Simulation summary

We ran DFT (r2SCAN) on C on Si's site near the interface of SiO2 on 4H-SiC(11-20) (0.6 Å into the amorphous SiO2 from interface 2, at a site bonded to 1 C + 3 O) (remark: one site in one model; involves a charge that breaks a bond of the interface's own; the same calculation in HSE06 missed its lab check) and found that its transition level above valence band of 4H-SiC (0/-1) is 1.79 eV.

We ran hybrid DFT (HSE06) on a Si vacancy near the interface of Al2O3 on 4H-SiC(0001) (1.4 Å into the 4H-SiC from interface 2, the C face, (000-1), of 4H-SiC against Al2O3, at a site bonded to 4 C) (remark: one site in one model; a metastable level; the defect moves or rebonds away from this site; this method missed its lab check) and found that its transition level above valence band of 4H-SiC (+1/0) is 2.61 eV, its transition level below conduction band of 4H-SiC (+1/0) is 0.53 eV, its transition level above valence band of amorphous Al2O3 (+1/0) is 5.08 eV and its transition level below conduction band of amorphous Al2O3 (+1/0) is 0.36 eV.